{"formula": "IrV3O9", "sg": "C2/c", "case": "(001) face, terminated by a half layer of IrO, with O beneath", "xc": "r²SCAN+U", "empty surface state depth below E_C [eV]": 0.67, "mean tensile surface stress (τ_11 + τ_22)/2 [N/m]": -0.1}
{"formula": "ScSbTe3", "sg": "Pnma", "case": "(101) face, Sb-terminated, with a half layer of Te and Te beneath", "xc": "r²SCAN+rVV10", "empty surface state depth below E_C [eV]": 0.63, "mean tensile surface stress (τ_11 + τ_22)/2 [N/m]": 0.2}
{"formula": "Ca2WO5", "sg": "C2", "case": "(20-1) face, Ca-terminated, with O beneath", "xc": "r2SCAN meta-GGA", "empty surface state depth below E_C [eV]": 0.32, "mean tensile surface stress (τ_11 + τ_22)/2 [N/m]": 0.4}
{"formula": "valentinite (diantimony trioxide)", "case": "(010) face, O-terminated, with Sb beneath", "xc": "r2SCAN meta-GGA", "empty surface state depth below E_C [eV]": 0.11, "mean tensile surface stress (τ_11 + τ_22)/2 [N/m]": -0.4}
{"formula": "monoclinic terbium oxide hydroxide", "case": "(100) face, H-terminated, with 2 O beneath", "xc": "r2SCAN meta-GGA", "remark": "4f levels left out", "empty surface state depth below E_C [eV]": 0.26, "mean tensile surface stress (τ_11 + τ_22)/2 [N/m]": 1.6}
{"formula": "CeTeCl", "sg": "Pnma", "case": "(101) face, CeTe-terminated, with Te beneath", "xc": "r²SCAN+rVV10", "empty surface state depth below E_C [eV]": 0.40, "mean tensile surface stress (τ_11 + τ_22)/2 [N/m]": 1.0}
{"formula": "α-selenium(IV) oxide", "case": "(201) face, O-terminated, with Se beneath", "xc": "r²SCAN+rVV10", "empty surface state depth below E_C [eV]": 0.20, "mean tensile surface stress (τ_11 + τ_22)/2 [N/m]": 0.6}
{"formula": "Pb2(HF2)(PF6)F2", "sg": "P-1", "case": "(10-1) face, terminated by 2 F, with F beneath", "xc": "r²SCAN+rVV10", "empty surface state depth below E_C [eV]": 0.25, "mean tensile surface stress (τ_11 + τ_22)/2 [N/m]": 0.4}
{"formula": "Ba2SmNbO6 (barium samarium niobate)", "sg": "Fm-3m", "case": "(111) face, terminated by a half layer of Sm, with Ba beneath", "xc": "r2SCAN meta-GGA", "remark": "4f levels left out", "empty surface state depth below E_C [eV]": 1.38, "mean tensile surface stress (τ_11 + τ_22)/2 [N/m]": 1.0}
{"formula": "CoSi3P3", "sg": "P21", "case": "(001) face, P-terminated, with SiP beneath", "xc": "r2SCAN meta-GGA", "empty surface state depth below E_C [eV]": 0.37, "mean tensile surface stress (τ_11 + τ_22)/2 [N/m]": 1.6}
{"formula": "In2Si2O7", "sg": "Fd-3m", "case": "(110) surface, ending in half a plane of InSi over 2 O", "xc": "r2SCAN meta-GGA", "empty surface state depth below E_C [eV]": 0.78, "mean tensile surface stress (τ_11 + τ_22)/2 [N/m]": -2.2}
{"formula": "MnPt3O6", "sg": "Cmmm", "case": "(100) surface, ending in half a plane of O over half a plane of Pt, half a plane of O and MnPtO2", "xc": "r2SCAN meta-GGA", "empty surface state depth below E_C [eV]": 0.33, "mean tensile surface stress (τ_11 + τ_22)/2 [N/m]": 4.0}
{"formula": "Ca3Al2O6 (C3A)", "sg": "I4/mmm", "case": "(101) face, AlO-terminated, with O beneath", "xc": "r2SCAN meta-GGA", "empty surface state depth below E_C [eV]": 0.18, "mean tensile surface stress (τ_11 + τ_22)/2 [N/m]": 3.0}
{"formula": "Co2FeO4 (iron cobaltite)", "sg": "Imma", "case": "(011) face, terminated by a half layer of Fe, with Co beneath", "xc": "r²SCAN+U", "empty surface state depth below E_C [eV]": 0.67, "mean tensile surface stress (τ_11 + τ_22)/2 [N/m]": -0.5}
{"formula": "BaNi2(PO4)2", "sg": "R-3", "case": "(0001) surface, ending in half a plane of Ba over O", "xc": "r²SCAN+U", "empty surface state depth below E_C [eV]": 0.11, "mean tensile surface stress (τ_11 + τ_22)/2 [N/m]": -0.3}
{"formula": "double perovskite NaNd2IrO6", "case": "(11-3) face, O-terminated, with 2 O beneath", "xc": "r2SCAN meta-GGA", "remark": "4f levels left out", "empty surface state depth below E_C [eV]": 0.10, "mean tensile surface stress (τ_11 + τ_22)/2 [N/m]": 0.2}